Simulation summary

1. a-Ge–Si–Se (23 at.% Ge, 6 at.% Si and 71 at.% Se): r²SCAN with HSE06's shift (remark: a learned potential made the glass; this method failed a lab check: Tauc gap, between like materials) calculated Tauc gap 1.47 eV
2. a-Zr0.45Y0.22Al0.17Ba0.16Ox: r²SCAN with HSE06's shift (remark: a learned potential made the glass) calculated Tauc gap 5.24 eV, refractive index at 633 nm 2.003
3. Co–Fe–Ta–B metallic glass (72 at.% Co, 15 at.% Fe, 5 at.% Ta and 8 at.% B): DFT-r2SCAN (remark: a learned potential made the glass) density 9.190 g/cm³, mean coordination 12.5, mean bond length 2.504 Å, formation energy 0.0569 eV/atom
4. a-In0.7Sn0.25Ge0.05Ox: DFT-r2SCAN (remark: a learned potential made the glass) static dielectric constant 15.4
5. a-La0.49Hf0.23Zr0.16Sc0.12Ox: r²SCAN with HSE06's shift (remark: a learned potential made the glass) calculated Tauc gap 5.19 eV, refractive index at 633 nm 2.085
6. amorphous hafnium oxynitride (HfO1.021N0.653): r²SCAN+rVV10 (remark: a learned potential made the glass) density 10.04 g/cm³, Young's modulus 172 GPa, mean coordination of the cations 6.07, mean bond length 2.134 Å, formation energy -2.91 eV/atom
7. a-AlHfBaOx (Al:Hf:Ba = 84:11:5): r²SCAN with HSE06's shift (remark: a learned potential made the glass) calculated Tauc gap 5.95 eV, refractive index at 633 nm 1.732
8. a-Ge–Si–As–Se (6 at.% Ge, 13 at.% Si, 24 at.% As and 57 at.% Se): r²SCAN+D3 (remark: a learned potential made the glass) formation energy -0.192 eV/atom